DFT-r2SCAN gives the Fe-Ga-Sn compound FeGa2Sn [#113] a computed band gap of 0.00 eV. DFT-r2SCAN predicts that cobalt nickel antimonide (Co3NiSb4) [#164] has a density of 8.93 g/cm³, an energy above competing phases of 53 meV/atom, a cohesive energy of 3.71 eV/atom and a states at Fermi level of 0.51 per eV per atom.